Calculated properties

1. Ba5PdHf4O14 (P4/m), (100) surface: r2SCAN+rVV10 (remark: may be polar) specific surface energy 1.8 J m⁻²